Calculated properties

Q: What does LAK + Boltzmann transport with a constant relaxation time give for Hf2SnC MAX phase (space group P63/mmc) (r2SCAN structure) (remark: the same calculation in r2SCAN missed its lab check on Hall coefficients for a constant mean free path)?
A: The ordinary Hall coefficient R_0 at 295 K in a weak field parallel to a (negative for electron-like carriers) is -2.83 ×10⁻¹⁰ m³/C, the R_H (ordinary, B → 0, B ∥ c, T = 295 K, negative if electron-like) is -0.912 ×10⁻¹⁰ m³/C and the orientation-averaged normal Hall coefficient at 295 K (low field, negative for n-type conduction) is -2.19 ×10⁻¹⁰ m³/C.

Task: estimate the LAK + Boltzmann transport with a constant mean free path result for TlPdLa (space group P-62m, #189) (at the r2SCAN equilibrium geometry) (remark: the same calculation in r2SCAN missed its lab check; so anisotropic that a polycrystal's value can lie far from the mean).
Answer: ordinary Hall coefficient R_0 at 295 K in a weak field parallel to a (negative for electron-like carriers) 1.64 ×10⁻¹⁰ m³/C, R_H (ordinary, B → 0, B ∥ c, T = 295 K, negative if electron-like) 11.0 ×10⁻¹⁰ m³/C and orientation-averaged normal Hall coefficient at 295 K (low field, negative for n-type conduction) 4.75 ×10⁻¹⁰ m³/C

Q: What does r2SCAN+SOC + Boltzmann transport with a constant mean free path give for Sn7Ru3 (space group Im-3m, #229) (at the r2SCAN equilibrium geometry) (remark: the same calculation in r2SCAN missed its lab check)?
A: The ordinary Hall coefficient for ω_cτ ≪ 1 at 295 K (R_H < 0 for electrons) is 10.9 ×10⁻¹⁰ m³/C.

Q: What does PBEsol + Boltzmann transport with a constant mean free path give for MnP-type MoAs (space group Pnma) (r2SCAN structure, axes b < a < c) (remark: the same calculation in r2SCAN missed its lab check)?
A: The ordinary Hall coefficient R_0 at 295 K in a weak field parallel to a (negative for electron-like carriers) is -3.10 ×10⁻¹⁰ m³/C, the ordinary Hall coefficient R_0 at 295 K in a weak field parallel to b (negative for electron-like carriers) is -5.92 ×10⁻¹⁰ m³/C, the R_H (ordinary, B → 0, B ∥ c, T = 295 K, negative if electron-like) is 3.39 ×10⁻¹⁰ m³/C and the orientation-averaged normal Hall coefficient at 295 K (low field, negative for n-type conduction) is -1.88 ×10⁻¹⁰ m³/C.

Q: What does LAK + Boltzmann transport with a constant relaxation time give for Sr2Pb3 (space group P4/mbm) (r2SCAN structure) (remark: the same calculation in r2SCAN missed its lab check on Hall coefficients for a constant mean free path)?
A: The ordinary Hall coefficient R_0 at 295 K in a weak field parallel to a (negative for electron-like carriers) is 0.358 ×10⁻¹⁰ m³/C, the R_H (ordinary, B → 0, B ∥ c, T = 295 K, negative if electron-like) is 11.8 ×10⁻¹⁰ m³/C and the orientation-averaged normal Hall coefficient at 295 K (low field, negative for n-type conduction) is 4.16 ×10⁻¹⁰ m³/C.

Q: What does r2SCAN + Boltzmann transport with a constant mean free path give for Pd15P2 (space group R-3, #148) (at the r2SCAN equilibrium geometry) (remark: this method missed its lab check; the mean Hall coefficient's sign depends on the scattering that is assumed; the bands' parts of the mean Hall coefficient nearly cancel, so unequal scattering could change even its sign)?
A: The ordinary Hall coefficient R_0 at 295 K in a weak field parallel to a (negative for electron-like carriers) is 0.955 ×10⁻¹⁰ m³/C, the R_H (ordinary, B → 0, B ∥ c, T = 295 K, negative if electron-like) is -1.51 ×10⁻¹⁰ m³/C and the orientation-averaged normal Hall coefficient at 295 K (low field, negative for n-type conduction) is 0.132 ×10⁻¹⁰ m³/C.

Task: estimate the r2SCAN + Boltzmann transport with a constant relaxation time result for Pd2Ta (space group Immm, #71) (r2SCAN-optimized geometry with lattice parameters a < b < c) (remark: this method missed its lab check on Hall coefficients for a constant mean free path; the mean Hall coefficient's sign depends on the scattering that is assumed; so anisotropic that a polycrystal's value can lie far from the mean).
Answer: ordinary Hall coefficient R_0 at 295 K in a weak field parallel to a (negative for electron-like carriers) 0.642 ×10⁻¹⁰ m³/C, ordinary Hall coefficient R_0 at 295 K in a weak field parallel to b (negative for electron-like carriers) -1.08 ×10⁻¹⁰ m³/C, R_H (ordinary, B → 0, B ∥ c, T = 295 K, negative if electron-like) 0.655 ×10⁻¹⁰ m³/C and orientation-averaged normal Hall coefficient at 295 K (low field, negative for n-type conduction) 0.072 ×10⁻¹⁰ m³/C

Task: estimate the r2SCAN + Boltzmann transport with a constant mean free path result for YPtP (space group P-6m2) (r2SCAN structure) (remark: this method missed its lab check; a component's sign depends on the scattering that is assumed).
Answer: ordinary Hall coefficient R_0 at 295 K in a weak field parallel to a (negative for electron-like carriers) -1.03 ×10⁻¹⁰ m³/C, R_H (ordinary, B → 0, B ∥ c, T = 295 K, negative if electron-like) 11.4 ×10⁻¹⁰ m³/C and orientation-averaged normal Hall coefficient at 295 K (low field, negative for n-type conduction) 3.12 ×10⁻¹⁰ m³/C

Task: estimate the r2SCAN + Boltzmann transport with a constant mean free path result for RuTiP (space group P-62m, #189) (at the r2SCAN equilibrium geometry) (remark: this method missed its lab check; a component's sign depends on the scattering that is assumed; so anisotropic that a polycrystal's value can lie far from the mean).
Answer: ordinary Hall coefficient R_0 at 295 K in a weak field parallel to a (negative for electron-like carriers) 0.149 ×10⁻¹⁰ m³/C, R_H (ordinary, B → 0, B ∥ c, T = 295 K, negative if electron-like) 11.6 ×10⁻¹⁰ m³/C and orientation-averaged normal Hall coefficient at 295 K (low field, negative for n-type conduction) 3.96 ×10⁻¹⁰ m³/C

Task: estimate the HSE06 + Boltzmann transport with a constant mean free path result for CsTe2O6 (space group Fd-3m, #227) (at the r2SCAN equilibrium geometry) (remark: the same calculation in r2SCAN missed its lab check; its Fermi surface is small, so slight doping could change this greatly; the mean Hall coefficient's sign depends on the scattering that is assumed).
Answer: ordinary Hall coefficient for ω_cτ ≪ 1 at 295 K (R_H < 0 for electrons) 52.8 ×10⁻¹⁰ m³/C

Q: What does PBEsol + Boltzmann transport with a constant relaxation time give for Ru3ScC (space group Pm-3m, #221) (at the r2SCAN equilibrium geometry) (remark: the same calculation in r2SCAN missed its lab check on Hall coefficients for a constant mean free path)?
A: The ordinary Hall coefficient for ω_cτ ≪ 1 at 295 K (R_H < 0 for electrons) is 2.72 ×10⁻¹⁰ m³/C.

Task: estimate the PBEsol + Boltzmann transport with a constant relaxation time result for AgZr2 (space group I4/mmm, #139) (at the r2SCAN equilibrium geometry) (remark: the same calculation in r2SCAN missed its lab check on Hall coefficients for a constant mean free path; the mean Hall coefficient's sign depends on the scattering that is assumed).
Answer: ordinary Hall coefficient R_0 at 295 K in a weak field parallel to a (negative for electron-like carriers) 3.93 ×10⁻¹⁰ m³/C, R_H (ordinary, B → 0, B ∥ c, T = 295 K, negative if electron-like) 0.726 ×10⁻¹⁰ m³/C and orientation-averaged normal Hall coefficient at 295 K (low field, negative for n-type conduction) 2.87 ×10⁻¹⁰ m³/C